Calculations on rhombohedral Ca2CdZnSe4 (space group R3m, no. 160) with PET-MAD-S 1.6 (machine-learned potential) (remark: without LO-TO splitting) yield a highest Γ-point phonon frequency of 270 cm⁻¹.
With r2SCAN meta-GGA, we obtain for monoclinic Au2Ag5 (space group C2/m, no. 12) a density of states N(E) averaged over approximately E_F ± 0.2 eV of 0.247 states/eV per atom.
Calculations on tetragonal AgCu2Sn (space group I-4m2, no. 119) (cell parameters taken from AgCu2Al) with DFT-LDA yield a computed bandgap of 0.0 eV.
Calculations on monoclinic Pb6Se5 (space group C2/m, no. 12) with DFT (PBEsol) yield a V/N of 29 Å³ per atom.
Calculations on orthorhombic Ga5Sb3Te3 (space group Pmm2, no. 25) with PET-MAD-S 1.6 (machine-learned potential) yield a shear modulus (VRH average) of 22.26 GPa, a Young's modulus (Voigt–Reuss–Hill average) of 55.27 GPa, a Poisson's ratio from the Hill-averaged bulk and shear moduli of 0.241, a longitudinal wave velocity of the polycrystalline aggregate of 3.471 km s⁻¹, a polycrystalline shear wave velocity of 2.027 km s⁻¹ and a Debye characteristic temperature from elastic data of 214.1 K.
Calculations on monoclinic LiAg2La3O6 (space group C2/m, no. 12) with DFT (PBEsol) yield a lowest q = 0 optical phonon frequency ν_opt (minus sign if imaginary) of 44.49 cm⁻¹, an average high-frequency dielectric constant of 4.419 and a long-wavelength index of refraction (isotropic average) of 2.102.
With r²SCAN+D3(BJ), we obtain for 3R-NbSe2 (-0.5% [11-20] uniaxial strain) a mean transverse strain ε_trans of 0.102 %.
Calculations on rhombohedral Sn2O3 (space group R-3, no. 148) ((0001)-plane biaxial strain: +2.4%) with rVV10 yield a lowest q = 0 optical phonon frequency ν_opt (minus sign if imaginary) of 106.2 cm⁻¹.